Relaxed structures from a DFT study of Cr on Si's site at the 90° Shockley partial in Si (Fd-3m)

They can include metastable forms and reference structures, such as a clean host or a free molecule. Learned potentials proposed many of the starting structures, and made any amorphous part.

The defect in the dipole's cell (CrSi575, charge -1, net moment 3 μB), relaxed in r2SCAN:
576
Lattice="18.8602 -18.9094 0.0129 21.0645 18.9094 -0.0214 0 0 15.3992" pbc="T T T"
Si 19.64 -16.151 0.028
Si 21.828 -15.349 0.025
Si 15.066 -13.005 0.021
Si 21.738 -12.992 0.016
Si 17.288 -12.207 0.022
Si 23.923 -12.162 0.012
Si 10.55 -9.875 0.022
Si 17.26 -9.841 0.015
Si 23.898 -9.821 0.005
Si 19.486 -9.054 0.011
Si 19.52 -6.692 0.009
Si 8.258 -5.887 0.014
Si 15.069 -5.897 0.005
Si 21.748 -5.902 0.003
Si 28.335 -5.928 0.005
Si 34.776 -3.599 0.014
Si 8.184 -3.513 0.003
Si 15.168 -3.53 0.003
Si 21.858 -3.542 0.001
Si 3.677 -2.759 0.027
Si 17.442 -2.756 0.001
Si 17.742 -0.406 0.009
Si 36.648 -0.416 0.002
Si 34.397 0.339 0.029
Si 1.086 0.396 0.045
Si 20.264 2.747 0.001
Si 33.998 2.693 0.03
Si 7.341 2.79 0.004
Si 13.746 2.896 0.014
Si 29.352 3.403 0.029
Si 22.516 3.539 0
Si 36.211 3.538 0.014
Si 15.954 3.609 0.003
Si 29.369 5.805 0.02
Si 16.015 5.945 0.006
Si 22.62 5.899 0.001
Si 31.612 6.631 0.01
Si 18.226 6.714 0.001
Si 24.867 6.671 0.004
Si 24.894 9.039 0.004
Si 18.244 9.061 0.006
Si 13.843 9.843 0.022
Si 27.13 9.822 0.016
Si 20.454 9.851 0
Si 20.417 12.207 0.003
Si 27.102 12.199 0.005
Si 16 12.969 0.002
Si 22.628 12.994 0.001
Si 22.532 15.353 0.003
Si 18.084 16.136 0.006
Si 30.542 -2.693 0.05
Si 3.351 -0.399 0.091
Si 7.631 0.427 0.076
Si 13.808 12.179 0.052
Si 13.349 0.614 0.261
Cr 31.449 -0.471 0.581
Si 11.136 0.617 1.256
Si 11.719 -3.426 1.807
Si 23.335 0.382 1.849
Si 10.579 2.869 1.76
Si 18.423 -12.989 1.944
Si 25.027 -12.957 1.922
Si 13.899 -12.257 1.947
Si 20.63 -12.198 1.939
Si 13.894 -9.865 1.934
Si 20.598 -9.842 1.933
Si 27.191 -9.811 1.901
Si 16.133 -9.062 1.942
Si 29.408 -9.078 1.919
Si 9.431 -9.047 1.946
Si 22.806 -9.043 1.931
Si 29.405 -6.755 1.919
Si 16.167 -6.686 1.941
Si 22.836 -6.693 1.926
Si 9.434 -6.642 1.933
Si 18.414 -5.907 1.935
Si 25.051 -5.911 1.916
Si 11.686 -5.826 1.871
Si 25.149 -3.561 1.915
Si 18.52 -3.543 1.935
Si 20.772 -2.752 1.922
Si 27.367 -2.798 1.93
Si 14.056 -2.701 1.907
Si 27.718 -0.458 1.867
Si 21.057 -0.4 1.904
Si 37.699 0.401 1.929
Si 23.631 2.733 1.91
Si 4.077 2.761 1.94
Si 16.968 2.757 1.932
Si 32.738 3.371 1.948
Si 19.195 3.547 1.927
Si 25.929 3.474 1.903
Si 6.228 3.61 1.907
Si 12.713 3.733 1.919
Si 32.728 5.787 1.934
Si 19.297 5.903 1.925
Si 25.995 5.854 1.915
Si 12.735 6.04 1.926
Si 14.948 6.747 1.93
Si 21.523 6.696 1.924
Si 8.345 6.774 1.859
Si 28.269 9.017 1.938
Si 14.948 9.076 1.939
Si 21.554 9.057 1.926
Si 23.78 9.843 1.925
Si 17.148 9.856 1.928
Si 17.108 12.2 1.929
Si 23.753 12.209 1.928
Si 19.302 12.993 1.928
Si 25.978 13.006 1.93
Si 19.203 15.344 1.928
Si 21.391 16.144 1.925
Si 21.074 18.504 1.933
Si 16.32 -16.146 1.953
Si 18.522 -15.346 1.953
Si 31.575 -5.919 1.989
Si 31.529 -3.562 2.007
Si 4.832 -3.537 1.955
Si 33.735 -2.833 1.968
Si 7.056 -2.708 1.961
Si 33.402 -0.518 2.005
Si 14.53 -0.373 2.006
Si 4.481 0.414 2.01
Si 16.747 0.402 1.955
Si 30.422 2.562 1.991
Si 28.258 6.615 1.955
Si 6.794 -0.34 2.112
Si 29.966 0.2 2.349
Si 11.234 -0.342 3.463
Si 26.556 0.343 3.734
Si 9.469 3.686 3.695
Si 26.091 -9.067 3.834
Si 26.096 -6.74 3.842
Si 12.792 -6.635 3.827
Si 28.31 -6.034 3.844
Si 21.748 -5.903 3.849
Si 28.334 -3.727 3.849
Si 21.854 -3.548 3.843
Si 24.082 -2.76 3.833
Si 10.658 -2.649 3.755
Si 24.324 -0.408 3.804
Si 20.275 2.748 3.847
Si 13.686 2.784 3.824
Si 22.528 3.536 3.833
Si 22.631 5.901 3.841
Si 9.452 6.011 3.761
Si 18.207 6.692 3.848
Si 24.879 6.676 3.835
Si 11.644 6.78 3.846
Si 18.234 9.043 3.848
Si 11.638 9.101 3.849
Si 24.911 9.054 3.843
Si 27.145 12.248 3.849
Si 22.516 15.343 3.85
Si 19.646 -16.146 3.879
Si 21.832 -15.343 3.876
Si 15.078 -13 3.868
Si 21.735 -12.992 3.865
Si 17.298 -12.205 3.868
Si 23.927 -12.194 3.857
Si 10.548 -9.878 3.867
Si 23.892 -9.85 3.852
Si 17.268 -9.843 3.862
Si 19.491 -9.056 3.858
Si 12.776 -9.035 3.85
Si 19.524 -6.697 3.854
Si 15.053 -5.871 3.864
Si 8.321 -5.807 3.867
Si 34.812 -3.612 3.889
Si 15.127 -3.493 3.868
Si 8.309 -3.391 3.858
Si 3.653 -2.767 3.87
Si 17.421 -2.743 3.861
Si 3.332 -0.405 3.877
Si 17.724 -0.393 3.914
Si 36.677 -0.403 3.872
Si 1.098 0.403 3.86
Si 13.431 0.426 3.898
Si 19.996 0.396 3.859
Si 34.437 0.39 3.857
Si 27.007 2.674 3.858
Si 34.013 2.728 3.861
Si 7.296 2.893 3.859
Si 29.352 3.374 3.937
Si 36.229 3.549 3.854
Si 15.902 3.557 3.852
Si 29.367 5.789 3.902
Si 15.992 5.91 3.852
Si 31.611 6.626 3.859
Si 13.848 9.848 3.86
Si 20.444 9.839 3.851
Si 27.151 9.854 3.852
Si 13.825 12.179 3.874
Si 20.409 12.196 3.851
Si 16.018 12.96 3.87
Si 22.617 12.985 3.85
Si 18.108 16.144 3.861
Si 30.463 -2.848 4.006
Si 7.705 0.603 4.127
Si 29.899 -0.611 4.581
Si 9.908 0.608 5.126
Si 27.683 -0.614 5.53
Si 10.447 2.852 5.627
Si 11.709 -3.436 5.74
Si 23.304 0.399 5.744
Si 8.358 6.749 5.712
Si 16.313 -16.15 5.809
Si 18.517 -15.352 5.807
Si 18.419 -12.994 5.798
Si 25.024 -12.944 5.796
Si 13.944 -12.206 5.792
Si 20.626 -12.205 5.793
Si 20.59 -9.85 5.786
Si 13.916 -9.831 5.775
Si 27.196 -9.827 5.754
Si 9.429 -9.053 5.791
Si 22.797 -9.059 5.777
Si 29.401 -9.061 5.787
Si 16.151 -9.047 5.784
Si 9.432 -6.65 5.788
Si 16.181 -6.68 5.778
Si 22.817 -6.713 5.776
Si 29.4 -6.739 5.791
Si 31.604 -5.994 5.829
Si 18.425 -5.904 5.778
Si 25.027 -5.943 5.767
Si 11.679 -5.834 5.765
Si 4.816 -3.553 5.786
Si 25.089 -3.609 5.767
Si 18.532 -3.546 5.774
Si 27.296 -2.898 5.754
Si 20.782 -2.751 5.769
Si 33.711 -2.795 5.797
Si 7.026 -2.71 5.775
Si 14.017 -2.695 5.816
Si 21.065 -0.401 5.775
Si 33.453 -0.429 5.785
Si 4.316 0.406 5.831
Si 16.589 0.408 5.838
Si 37.767 0.408 5.779
Si 23.606 2.749 5.766
Si 4.079 2.771 5.789
Si 16.955 2.751 5.778
Si 19.19 3.54 5.768
Si 25.884 3.516 5.756
Si 32.866 3.512 5.806
Si 6.236 3.629 5.803
Si 12.66 3.587 5.751
Si 12.704 5.932 5.756
Si 19.295 5.9 5.771
Si 25.976 5.884 5.768
Si 32.786 5.883 5.786
Si 28.234 6.649 5.792
Si 14.914 6.707 5.774
Si 21.524 6.687 5.767
Si 14.931 9.049 5.782
Si 21.554 9.048 5.772
Si 28.259 9.038 5.781
Si 17.144 9.818 5.777
Si 23.78 9.831 5.77
Si 17.119 12.159 5.779
Si 23.748 12.197 5.771
Si 19.306 12.985 5.78
Si 25.97 12.992 5.772
Si 19.217 15.341 5.781
Si 21.406 16.144 5.782
Si 21.147 18.512 5.788
Si 31.579 -3.672 5.872
Si 6.526 -0.375 5.887
Si 14.267 -0.334 5.943
Si 30.646 2.67 5.875
Si 31.259 0.37 6.184
Si 9.813 -0.374 7.311
Si 26.733 0.332 7.513
Si 10.407 -2.682 7.598
Si 24.426 -0.409 7.624
Si 9.465 3.675 7.587
Si 9.442 5.998 7.638
Si 19.648 -16.149 7.733
Si 21.834 -15.347 7.728
Si 15.073 -12.997 7.724
Si 21.742 -12.99 7.718
Si 17.294 -12.203 7.723
Si 23.925 -12.16 7.713
Si 10.548 -9.867 7.721
Si 17.262 -9.837 7.715
Si 23.9 -9.819 7.705
Si 12.784 -9.054 7.702
Si 19.487 -9.052 7.711
Si 26.108 -9.037 7.68
Si 12.813 -6.668 7.677
Si 19.518 -6.691 7.708
Si 26.129 -6.698 7.691
Si 8.258 -5.886 7.712
Si 15.069 -5.896 7.705
Si 21.745 -5.902 7.702
Si 28.342 -5.931 7.711
Si 28.385 -3.585 7.714
Si 34.808 -3.632 7.699
Si 8.184 -3.512 7.702
Si 15.167 -3.529 7.702
Si 21.848 -3.543 7.7
Si 3.68 -2.761 7.73
Si 17.441 -2.755 7.699
Si 24.081 -2.754 7.687
Si 17.739 -0.405 7.705
Si 36.733 -0.411 7.702
Si 19.978 0.399 7.682
Si 34.519 0.364 7.686
Si 20.261 2.749 7.697
Si 27.019 2.69 7.652
Si 34.019 2.703 7.736
Si 7.34 2.789 7.704
Si 13.745 2.895 7.712
Si 29.332 3.43 7.723
Si 22.512 3.541 7.692
Si 36.228 3.547 7.722
Si 15.954 3.609 7.699
Si 29.359 5.826 7.711
Si 16.014 5.946 7.7
Si 22.618 5.9 7.697
Si 31.608 6.641 7.706
Si 11.647 6.74 7.677
Si 18.227 6.711 7.7
Si 24.864 6.673 7.696
Si 24.892 9.041 7.7
Si 11.644 9.062 7.682
Si 18.247 9.056 7.705
Si 13.85 9.825 7.715
Si 20.456 9.847 7.7
Si 27.127 9.825 7.707
Si 13.827 12.156 7.742
Si 20.421 12.202 7.704
Si 27.101 12.201 7.701
Si 16.021 12.942 7.696
Si 22.631 12.99 7.702
Si 22.537 15.349 7.706
Si 18.106 16.132 7.704
Si 30.602 -2.855 7.834
Si 3.366 -0.399 7.803
Si 1.111 0.4 7.768
Si 7.628 0.426 7.776
Si 13.35 0.613 7.96
Si 31.151 -0.614 8.353
Si 11.137 0.616 8.954
Si 33.328 -0.608 9.438
Si 11.72 -3.424 9.507
Si 27.573 -0.429 9.54
Si 10.58 2.867 9.459
Si 18.423 -12.991 9.646
Si 25.025 -12.961 9.623
Si 13.894 -12.259 9.646
Si 20.63 -12.199 9.64
Si 13.891 -9.866 9.634
Si 20.597 -9.843 9.633
Si 27.186 -9.822 9.601
Si 16.131 -9.064 9.642
Si 29.404 -9.099 9.618
Si 9.43 -9.043 9.646
Si 22.804 -9.043 9.631
Si 29.398 -6.781 9.621
Si 16.165 -6.687 9.641
Si 22.832 -6.693 9.625
Si 9.434 -6.638 9.633
Si 18.411 -5.908 9.634
Si 25.046 -5.911 9.615
Si 11.686 -5.824 9.571
Si 25.134 -3.559 9.613
Si 18.515 -3.543 9.635
Si 33.746 -2.902 9.643
Si 20.764 -2.752 9.621
Si 27.35 -2.789 9.636
Si 14.057 -2.7 9.607
Si 21.037 -0.399 9.605
Si 23.303 0.391 9.552
Si 23.617 2.739 9.607
Si 4.079 2.759 9.643
Si 16.968 2.76 9.631
Si 32.728 3.376 9.644
Si 19.196 3.547 9.628
Si 25.91 3.49 9.6
Si 6.229 3.606 9.609
Si 12.714 3.73 9.618
Si 32.718 5.794 9.629
Si 19.297 5.903 9.627
Si 25.986 5.867 9.613
Si 12.736 6.037 9.626
Si 28.246 6.636 9.646
Si 14.951 6.739 9.628
Si 21.524 6.695 9.625
Si 8.343 6.766 9.559
Si 28.263 9.032 9.632
Si 14.954 9.065 9.638
Si 21.554 9.055 9.628
Si 17.152 9.849 9.63
Si 23.781 9.841 9.626
Si 17.114 12.192 9.636
Si 23.754 12.206 9.63
Si 19.307 12.988 9.63
Si 25.978 13.003 9.631
Si 19.206 15.339 9.632
Si 21.393 16.14 9.629
Si 21.082 18.5 9.649
Si 16.325 -16.15 9.66
Si 18.525 -15.348 9.656
Si 31.593 -6.022 9.704
Si 4.833 -3.539 9.658
Si 7.057 -2.709 9.662
Si 14.532 -0.371 9.707
Si 4.487 0.412 9.721
Si 16.751 0.404 9.656
Si 37.709 0.398 9.654
Si 30.37 2.646 9.709
Si 31.573 -3.702 9.762
Si 6.798 -0.341 9.817
Si 29.764 0.34 9.938
Si 11.235 -0.342 11.163
Si 26.5 0.368 11.449
Si 9.471 3.682 11.395
Si 26.086 -9.073 11.533
Si 26.088 -6.746 11.539
Si 12.791 -6.634 11.527
Si 28.302 -6.046 11.539
Si 21.742 -5.906 11.549
Si 28.323 -3.741 11.54
Si 21.844 -3.55 11.541
Si 24.068 -2.759 11.533
Si 10.659 -2.649 11.456
Si 24.285 -0.403 11.508
Si 36.554 -0.419 11.522
Si 34.237 0.322 11.47
Si 33.977 2.692 11.549
Si 13.687 2.784 11.525
Si 22.527 3.537 11.54
Si 36.202 3.524 11.549
Si 22.63 5.901 11.545
Si 9.451 6.006 11.461
Si 24.879 6.677 11.542
Si 11.643 6.773 11.547
Si 24.91 9.054 11.546
Si 19.645 -16.15 11.582
Si 21.831 -15.346 11.577
Si 15.06 -13.018 11.566
Si 21.733 -12.995 11.566
Si 17.284 -12.218 11.567
Si 23.925 -12.197 11.557
Si 10.546 -9.876 11.566
Si 17.26 -9.852 11.561
Si 23.888 -9.854 11.552
Si 19.485 -9.063 11.558
Si 12.774 -9.034 11.551
Si 19.519 -6.702 11.553
Si 15.053 -5.871 11.564
Si 8.322 -5.807 11.568
Si 34.802 -3.609 11.602
Si 15.127 -3.493 11.568
Si 8.31 -3.392 11.559
Si 3.652 -2.77 11.573
Si 17.421 -2.742 11.563
Si 3.33 -0.409 11.586
Si 17.725 -0.391 11.618
Si 1.093 0.399 11.575
Si 13.433 0.426 11.599
Si 19.998 0.396 11.57
Si 20.275 2.748 11.55
Si 26.978 2.698 11.558
Si 7.298 2.891 11.56
Si 29.307 3.442 11.646
Si 15.904 3.557 11.553
Si 29.347 5.831 11.598
Si 15.993 5.91 11.556
Si 31.605 6.629 11.56
Si 18.208 6.692 11.552
Si 18.233 9.044 11.555
Si 11.638 9.091 11.551
Si 13.856 9.815 11.569
Si 20.444 9.839 11.554
Si 27.151 9.854 11.556
Si 13.837 12.135 11.598
Si 20.408 12.195 11.557
Si 27.146 12.247 11.551
Si 16.014 12.959 11.569
Si 22.617 12.983 11.553
Si 22.514 15.34 11.554
Si 18.097 16.144 11.556
Si 30.464 -2.893 11.685
Si 7.709 0.601 11.83
Si 29.866 -0.641 12.09
Si 9.912 0.608 12.828
Si 27.693 -0.629 13.174
Si 10.449 2.853 13.328
Si 11.71 -3.436 13.44
Si 27.287 -2.907 13.444
Si 8.356 6.746 13.411
Si 16.292 -16.161 13.502
Si 18.501 -15.362 13.503
Si 18.41 -13.003 13.496
Si 25.023 -12.947 13.495
Si 13.933 -12.214 13.489
Si 20.619 -12.211 13.491
Si 20.585 -9.855 13.486
Si 13.912 -9.837 13.474
Si 27.192 -9.831 13.453
Si 9.43 -9.054 13.494
Si 16.147 -9.051 13.484
Si 22.792 -9.063 13.476
Si 29.396 -9.068 13.485
Si 9.433 -6.652 13.49
Si 16.18 -6.683 13.478
Si 22.814 -6.717 13.475
Si 29.39 -6.748 13.488
Si 31.592 -6.004 13.523
Si 18.424 -5.906 13.478
Si 25.022 -5.946 13.464
Si 11.68 -5.834 13.466
Si 4.817 -3.555 13.487
Si 25.081 -3.611 13.459
Si 18.533 -3.547 13.475
Si 20.784 -2.752 13.473
Si 33.665 -2.797 13.496
Si 7.026 -2.711 13.475
Si 14.017 -2.695 13.517
Si 21.074 -0.402 13.486
Si 33.31 -0.441 13.491
Si 4.32 0.405 13.532
Si 16.59 0.409 13.542
Si 23.317 0.397 13.47
Si 37.665 0.386 13.454
Si 23.606 2.748 13.474
Si 30.603 2.675 13.531
Si 4.08 2.77 13.489
Si 16.956 2.751 13.481
Si 19.192 3.54 13.472
Si 25.882 3.515 13.476
Si 32.837 3.491 13.496
Si 6.236 3.628 13.503
Si 12.661 3.587 13.452
Si 12.704 5.932 13.459
Si 19.296 5.899 13.474
Si 25.977 5.883 13.476
Si 32.778 5.867 13.483
Si 14.915 6.703 13.481
Si 21.525 6.687 13.471
Si 28.234 6.654 13.509
Si 14.932 9.044 13.498
Si 21.554 9.048 13.475
Si 28.259 9.04 13.488
Si 17.139 9.828 13.481
Si 23.781 9.83 13.473
Si 17.107 12.172 13.488
Si 23.749 12.196 13.474
Si 19.297 12.991 13.48
Si 25.971 12.99 13.474
Si 19.204 15.348 13.483
Si 21.394 16.146 13.481
Si 21.083 18.508 13.474
Si 31.54 -3.688 13.587
Si 6.529 -0.376 13.588
Si 14.267 -0.333 13.645
Si 31.077 0.353 13.741
Si 9.815 -0.374 15.012
Si 26.83 0.305 15.229
Si 10.407 -2.683 15.298
Si 24.488 -0.416 15.332
Si 9.465 3.677 15.287
Si 9.442 6 15.339
Si 12.784 -9.056 15.401
Si 26.104 -9.038 15.378
Si 12.814 -6.67 15.377
Si 26.127 -6.699 15.388
Si 28.395 -3.586 15.395
Si 24.094 -2.755 15.389
Si 19.982 0.397 15.388
Si 27.042 2.671 15.356
Si 11.646 6.745 15.378
Si 11.641 9.068 15.384
